Task: estimate the PBEsol result for TaHfC<sub>2</sub> in P4/mmm (remark: doubtful).
Answer: energy of mixing from TaC and HfC in the Fm-3m structure -28.26 meV/atom